Compound; Space group; System; Functional; Calculated band-gap energy [eV]
H2 Mg1 O5 Te1; C2/c; -; HSE03; 3.99
fluorite-type CoSi2; Fm-3m; +1% biaxial strain in the (001) plane; RPBE; 0.00
Au1 N3 Si2; Cmc2₁; -1.2% biaxial strain in the (100) plane; HSE06@PBE; 2.80
Hf1 N1 Si1 Zr1; R3m; -; DFT-PBEsol; 0.00
Ba1 O3 Pb1; Pm3̄m; on the lattice of BaMoO3; PBE+U; 0.00
ordered Ge₀.₅Si₀.₅O₂; F4̄3m; on the lattice of SnSiO4; DFT-PBE; 1.77
Al1 Ga1 Lu2 O6; R3; on the lattice of In2GaAlO6; DFT (r2SCAN); 4.22
GaAlSb2; F-43m; -; optB88-vdW; 0.41